{"compound": "Cs3As", "space_group": "Fm-3m", "method": "HSE", "calculated band gap E_g [eV]": 1.31}